Simulation summary

Compound, Space group, System, Method, Calculated band gap [eV], observed
Cr2K3P3S12, #14, geometry optimized at the r²SCAN+rVV10 level, mTASK, 2.32, -
BaAl4Se7, Pc, on the r2SCAN+rVV10 structure, G0W0@PBE, 3.86, -
antifluorite potassium monoxide, -, -, B3LYP, 3.38, -
barium manganite, #186, after r2SCAN+U structural relaxation, LC-ωPBE, 9.26, -
BaFe12O19, P63/mmc, on the r2SCAN+U structure, B3LYP, 2.67, -
hexagonal La2O2S, P-3m1, on the r2SCAN structure, r2SCAN0, 5.02, -
nickel(II) carbonate, #167, -, PBE+U, 3.75, -
InBiBa2Se5, #36, geometry optimized at the r²SCAN+rVV10 level, DD-r2SCANH with spin-orbit coupling, 1.93, band gap 1.4 eV